TcCs2F6 (P-3m1, trigonal), neutral native fluorine interstitial, vs. pure elements, 27 atoms/cell; r²SCAN; formation energy E_f: -2.24 eV
Co3RuSi8 (Fmmm, orthorhombic), neutral cobalt vacancy (site 1 of 2), vs. pure elements, 24 atoms/cell; GGA-PBEsol; formation energy E_f: 2.21 eV
Y3Ir2In4 (P-6), neutral Ir-on-Y antisite, 27-atom cell, from the pure elements; HSE (remark: doubtful: it includes the strain energy of another functional's geometry); formation energy E_f: 3.34 eV
SnSi6 (C2/m, monoclinic), neutral silicon vacancy (site 4 of 6), Sn-rich case, periodic cell with 42 atoms; HSE (remark: doubtful: it includes the strain energy of another functional's geometry); formation energy E_f: 4.38 eV